Zr substituted at the Ti position in non-crystalline Ru<sub>50</sub>Ti<sub>50</sub>, mean over sites / r2SCAN meta-GGA (remark: a learned potential made the glass) / Bader charge of Zr 1.35 e / volume assigned to zirconium by Bader partitioning of the charge density 13.2 Å3 / magnetic moment of Zr 0 μB / minimum interatomic distance to Zr 2.57 angstrom
MoC (P-6m2), Zr migration by the vacancy mechanism, on Mo's site, paired with a vacancy of Mo / r2SCAN meta-GGA / QTAIM (Bader) net atomic charge of Zr at the saddle point 1.87 e / m_Zr at the TS 0 μB / saddle-point relaxation volume 5.6 Å3 / minimum Zr-C distance at the transition state 2.23 angstrom / minimum Zr-Mo distance at the transition state 2.84 angstrom
hydroxyl-terminated wurtzite ZnO(0001) with bridging OH at a surface density of 5.6 nm⁻², Zr atom (in C9H17N2Zr; bonded to 2 N and 5 C, and to 2 O of the surface) of the adsorbed product of the step O-H* + ZrCp(NMe2)3 → O-Zr(C5H5)(NMe2)2* + HNMe2, coverage 0.92 per nm² / r2SCAN on r2SCAN+rVV10 geometries (remark: the slab has an unscreened polarization field; the product may have lower forms) / Bader atomic charge q(Zr) in the electronic ground state 2.40 e / q<sub>Bader</sub>(Zr) with the core hole (hole charge included) 2.33 e / adsorbate Bader electron gain in the core-hole state (overstates charge transfer) 0.49
Ti<sub>2</sub>CN (I4<sub>1</sub>/amd, #141), Zr<sub>Ti</sub>, an ordered alloy / r2SCAN meta-GGA / Bader charge on Zr 2.05 e / local magnetic moment on Zr 0 μB / defect relaxation volume 6.2 Å3 / closest Zr-N contact 2.20 angstrom / closest Zr-C contact 2.21 angstrom
cubic yttria, Si<sub>Y</sub>–Zr<sub>Y</sub> pair, charge 0, on the Y site with 6 O at 2.25 to 2.33 Å, atom: Zr with 6 O at 2.04 to 2.25 Å, part of the defect / r2SCAN meta-GGA / ground-state q<sub>Bader</sub>(Zr) 2.61 e
monoclinic hafnia (P2<sub>1</sub>/c, #14), Sn<sub>Hf</sub>–Zr<sub>Hf</sub> pair, charge -2, atom: Zr with 7 O at 1.98 to 2.28 Å, part of the defect / r2SCAN meta-GGA / ground-state q<sub>Bader</sub>(Zr) 2.62 e
Pt (Fm-3m), Zr on Pt's site at the top of the slip by 1/6[11-2] on (111) / r2SCAN meta-GGA / Q<sub>Bader</sub>(Zr), site nearest the fault plane 1.95 e / nearest-neighbour distance of Zr at the site closest to the fault plane 2.771 angstrom / net atomic charge of Zr from Bader analysis, far from the fault 1.94 e / nearest-neighbor distance of Zr far from the fault 2.781 angstrom / ΔV<sub>rel</sub> at a site remote from the fault plane 4.2 Å3
α-Al<sub>2</sub>O<sub>3</sub> (0001) (hydroxylated, bridging OH: 15.3 nm⁻²), Zr atom (bonded to 4 O, and to 3 O of the surface) of intact adsorbed Zr(OMe)4, coverage 0.73 per nm² / r2SCAN on r2SCAN+rVV10 geometries / Bader atomic charge q(Zr) in the electronic ground state 2.66 e / q<sub>Bader</sub>(Zr) with the core hole (hole charge included) 2.70 e / adsorbate Bader electron gain in the core-hole state (overstates charge transfer) 0.25
Zr substituted at the Ti position in non-crystalline Ti<sub>42</sub>Si<sub>8</sub>N<sub>50</sub>, mean over sites / r2SCAN meta-GGA (remark: a learned potential made the glass) / Bader charge of Zr 2.01 e / volume assigned to zirconium by Bader partitioning of the charge density 11.9 Å3 / magnetic moment of Zr 0 μB / minimum interatomic distance to Zr 2.12 angstrom
ZrO<sub>2</sub>(-111) (monoclinic, hydroxylated, bridging OH at 4.5 nm⁻²), surface Zr atom (bonded to 6 O; 1.3 Å below the adsorbate-free surface's top heavy atom) beside the adsorbed product of the step O-H* + (O)2Zr(NMe2)2* → (O)3Zr(NMe2)* + HNMe2 (earlier: Zr(NMe2)4 binds at O-H and loses NMe2 as HNMe2, then the grafted group loses NMe2 as HNMe2 to another O-H), coverage 0.75 per nm² / r2SCAN on r2SCAN+rVV10 geometries (remark: the product may have lower forms; less sure, as electrons probably drifted into a level that the hole pulls down) / q<sub>Bader</sub>(Zr) with the core hole (hole charge included) 2.67 e
interstitially incorporated Zr in amorphous Ta<sub>75</sub>Si<sub>25</sub>, relaxed from the largest voids, mean over sites / r2SCAN meta-GGA (remark: a learned potential made the glass) / net Bader charge on Zr at the saddle point of the lowest-barrier jump 0.92 e / QTAIM atomic volume of Zr at the saddle point of the hop with the smallest migration barrier 15.0 Å3 / on-site magnetic moment of zirconium at the saddle point of the lowest-activation-energy hop 0 μB / distance between Zr and the closest neighboring atom at the saddle point of the lowest-barrier jump 2.60 angstrom
HfZrO4 (Pc), La on Hf's site next to N on O's site, polar orthorhombic phase, Hf and Zr in alternate (001) planes, charge 0, on the O site with 2 Hf at 2.12 to 2.24 Å and 2 Zr at 2.15 to 2.26 Å / r2SCAN meta-GGA / net Bader charge of one zirconium atom located 2.9 Å from the centre of the defect 2.63 e / net Bader charge of one oxygen atom located 3.0 Å from the centre of the defect -1.35 e / average partial charge from Bader analysis of 2 oxygen atoms 3.1 Å away from the defect center -1.31 e / net Bader charge of one oxygen atom located 3.2 Å from the centre of the defect -1.34 e / net Bader charge of one oxygen atom located 3.3 Å from the centre of the defect -1.33 e / net Bader charge of one oxygen atom located 3.6 Å from the centre of the defect -1.31 e
amorphous InGaZnO4 with 6.9 OH per nm², Zr atom (in C12H33N4Zr; bonded to 4 N, and to 2 O of the surface) of reacted Zr(NEtMe)4 (turned into C12H33N4Zr (with H from the slab, on Ga and O)), coverage 0.43 per nm² / r2SCAN on r2SCAN+rVV10 geometries (remark: one small patch, and a learned potential made the glass; the surface is metastable, as it has a lower form; other products may be lower) / Bader atomic charge q(Zr) in the electronic ground state 2.50 e / q<sub>Bader</sub>(Zr) with the core hole (hole charge included) 2.44 e / adsorbate Bader electron gain in the core-hole state (overstates charge transfer) 0.34